Computed values

## wurtzite AlN (P6_3mc, No. 186), Si_Al–N_i center, charge 0, Cs symmetry, local vibrational mode: the 2nd highest of 2
HSE06 at r²SCAN's lattice results
remark: may lie within the host's longitudinal optical band
vibrational frequency in the harmonic approximation: 917 cm^-1

## amorphous InGaZnO4 surface model (OH coverage = 6.9 nm⁻²), band of the Ga-O stretch of OH bonded to Ga (one mode per cell) at the reacting site after the step O-SiH2(NHtBu)* + H2O → O-SiH2(OH)* + tBuNH2 (earlier: SiH2(NHtBu)2 binds at O-H and loses NHtBu as tBuNH2), simulation cell of 1.2 nm²
r²SCAN+rVV10 results
remark: such values missed their lab check in r2SCAN+rVV10; one small patch, and a learned potential made the glass; the product may have lower forms
vibrational frequency in the harmonic approximation: 629 cm^-1

## alpha-GaN, N_Ga, charge +3, Cs symmetry, local vibrational mode: the 2nd highest of 6
RPBE at r²SCAN's lattice results
vibrational frequency in the harmonic approximation: 922 cm^-1

## zincblende ZnS(110) surface with one H2S adsorbed per surface Zn atom and 1/3 of the molecules dissociated to SH + H, band of the bend of SH bonded to Si and Zn (mixed with the rock of CH3 bonded to Si; the higher in wavenumber of 2 such; one mode per cell) at the reacting site after the step S-H* + SiMe3(NMe2) → S-SiMe3* + HNMe2, simulation cell of 1.2 nm²
r²SCAN+rVV10 results
remark: the product may have lower forms
vibrational frequency in the harmonic approximation: 661 cm^-1
harmonic frequency with H replaced by D: 488 cm^-1

## α-cristobalite SiO2(101) surface with 4.9 single silanol groups per nm², band of the Hf-Cl stretch of Cl bonded to Hf (one mode per cell) at the reacting site after the step O-HfCl3* + H2 → O-HfHCl2* + HCl (earlier: HfCl4 binds at O-H and loses Cl as HCl), simulation cell of 1.6 nm²
r²SCAN+rVV10 results
remark: such values missed their lab check in r2SCAN+rVV10; the product may have lower forms
vibrational frequency in the harmonic approximation: 381 cm^-1
harmonic frequency with H replaced by D: 378 cm^-1

## bare Rh(111), band of the antisymmetric deformation of CH3 bonded to Si (mixed with the umbrella of CH3 bonded to N; 6 modes per cell) at the reacting site after the step SiMe3(NMe2) → SiMe3* + NMe2*, 1.0 nm² cell
r²SCAN+rVV10 results
remark: such values missed their lab check in r2SCAN+rVV10; the product may have lower forms
intensity-weighted average harmonic wavenumber: 1422 cm^-1
harmonic frequency with H replaced by D: 1028 cm^-1

## Ir(111) + 1/4 ML O (fcc hollows, 2×2), band of the wag of CH2 bonded to C and Ir (one mode per cell) at the reacting site after the step Ru(EtCp)2 → C14H17Ru* + H* (Ru(EtCp)2 dissociates at a C-H bond of an ethyl's CH3), simulation cell of 1.0 nm²
DFT (PBEsol) results
remark: such values missed their lab check in r2SCAN+rVV10; the product may have lower forms
vibrational frequency in the harmonic approximation: 1076 cm^-1

## ferroelectric orthorhombic HfO2, C_O–Y_Hf center, charge +1, at a 3-fold site of O, C1 symmetry, local vibrational mode: the only one
HSE06 at r²SCAN's lattice results
remark: its lab check passed, but had no case like this
vibrational frequency in the harmonic approximation: 976 cm^-1

## Ge(100)-(2×1) with coadsorbed SH and H (one pair per dimer, all SH along one edge of the dimer row), band of the umbrella of CH3 bonded to N (6 modes per cell) at the reacting site after the step S-H* + Hf(NMe2)4 → S-Hf(NMe2)3* + HNMe2, simulation cell of 1.3 nm²
rev-vdW-DF2 results
remark: the product may have lower forms
intensity-weighted average harmonic wavenumber: 1408 cm^-1

## CuAu-I ordered In0.5Ga0.5As, C_As–C_As center, In and Ga in alternate (001) planes (the real alloy is mostly random), charge +2, C1 symmetry, further mode above the host's phonon bands: the only one, largest on a Ga with 3 As as neighbours
r2SCAN meta-GGA results
vibrational frequency in the harmonic approximation: 275 cm^-1

## 2H-WS2 (P63/mmc), N on S's site next to a vacancy of S, 2H polytype, at the measured lattice, charge -1, C1 symmetry, local vibrational mode: the 2nd highest of 4
r2SCAN meta-GGA results
vibrational frequency in the harmonic approximation: 611 cm^-1
harmonic frequency ω with nitrogen-15 substituted for the defect's nitrogen-14 atom: 591 cm^-1

## adsorbate-free Ru(0001), band of the bend of CH bonded to two C and Ru (mixed with the C-C stretch of CH bonded to two C and Ru; the 3rd highest in wavenumber of 7 such; one mode per cell) at the reacting site after the step C5H5* → C5H4* + H* (earlier: Cp is adsorbed alone), simulation cell of 1.0 nm²
rev-vdW-DF2 results
remark: such values missed their lab check in r2SCAN+rVV10; the product may have lower forms
vibrational frequency in the harmonic approximation: 1030 cm^-1

## wurtzite ZnO, Al_Zn–Li_Zn center, charge 0, Cs symmetry, local vibrational mode: the 8th highest of 10, in a phonon gap
r2SCAN meta-GGA results
remark: its lab check passed, but had no case like this
vibrational frequency in the harmonic approximation: 346 cm^-1
harmonic frequency with ⁶Li replacing ⁷Li at the defect's Li site: 348 cm^-1
harmonic vibrational frequency with ¹⁸O substituted for ¹⁶O at an O site 1.76 Å from the defect Al atom: 339 cm^-1

## otherwise H-terminated Si(110), band of the scissor of GeH2 bonded to Ge and Si (one mode per cell) at the reacting site after the step Ge2H6(g) → Ge2H5* + H* (at two bonded surface atoms (bare Si and bare Si)), simulation cell of 1.3 nm²
r²SCAN+rVV10 results
remark: the product may have lower forms
vibrational frequency in the harmonic approximation: 850 cm^-1
harmonic frequency with H replaced by D: 605 cm^-1

## α-Al2O3(0001) (hydroxylated, bridging OH: 15.3 nm⁻²), band of the bend of OH bonded to two Al (the 3rd highest in wavenumber of 4 such; one mode per cell) at the reacting site after the step O-SiMe3* + AlMe3 → O-AlMe2* + SiMe4 (earlier: SiMe3(NMe2) binds at O-H and loses NMe2 as HNMe2), simulation cell of 1.4 nm²
rev-vdW-DF2 results
remark: such values missed their lab check in r2SCAN+rVV10; the product may have lower forms; less sure, as it couples to atoms that were held
vibrational frequency in the harmonic approximation: 792 cm^-1

## adsorbate-free Mo(110), band of the C-O stretch of O bonded to C and two Mo (the higher in wavenumber of 2 such; one mode per cell) at the reacting site after the step W(CO)6 → W(CO)5* + CO*, simulation cell of 1.1 nm²
rev-vdW-DF2 results
remark: such values missed their lab check in r2SCAN+rVV10; the product may have lower forms
vibrational frequency in the harmonic approximation: 1344 cm^-1